cubic GaRhV6 (space group Pm-3, No. 200) by r2SCAN meta-GGA => heat of formation -0.31 eV/atom
cubic NbHfSrNaO6 (space group F-43m, No. 216) by r2SCAN meta-GGA => calculated Eg^dir 2.991 eV
monoclinic AuCl3 (space group P21/c, No. 14) by rev-vdW-DF2 => effective mass of electrons 1.77 m0
trigonal V5Ba5O14 (space group P-3m1, No. 164), P = 4 GPa by DFT (PBEsol) => DOS within ~0.4 eV of EF 0.386 states/eV per atom, spin polarization near EF 48.19 %, largest atomic spin magnetic moment 1.549 μB
trigonal NiCuRb2Cl6 (space group P-3m1, No. 164), (0001) biaxial strain, ε = +2% by DFT (PBEsol) (remark: doubtful) => volume 24.4 A^3/atom
triclinic BiAuS (space group P1, No. 1) by DFT (PBEsol) (remark: doubtful: the cell's symmetry or starting geometry may have kept it from a lower structure) => heat of formation 0.04 eV/atom
Hg5S2Te3 (space group I-4m2), +1.12% shear strain between [001] and [110] by HSE06 hybrid DFT => calculated E_gap 0.00 eV
orthorhombic Zn2AgMgTe4 (space group Ama2, No. 40) by DFT (PBEsol) => DOS within ~0.4 eV of EF 0.384 states/eV per atom, Hill-averaged shear modulus GH 11.46 GPa, Young's modulus E in the Hill approximation 31.73 GPa, Poisson's ratio (Voigt–Reuss–Hill average) 0.385, longitudinal sound velocity vl (polycrystalline) 3.362 km/s, shear sound speed (polycrystalline) 1.456 km/s
alpha-Ta by LDA+SOC => DOS within ~0.2 eV of EF 1.431 states/eV per atom, mean Fermi speed 5.729 10⁵ m/s
tetragonal Pd2Fe5Cr (space group I4/mmm, No. 139) by PET-OMat-S (machine-learned potential) => incompressibility 135 GPa
monoclinic SnHgLi2S2Te2 (space group C2, No. 5), under +1.8% shear between [010] and [001] by DFT (PBEsol) => energy difference ΔE with respect to the unstrained lattice 0.510 meV per atom, τ_shear 0.335 GPa
tetragonal Ni5CoSi3 (space group I-4m2, No. 119) by DFT-LDA (remark: doubtful: it includes the strain energy of another functional's geometry) => heat of formation -0.41 eV/atom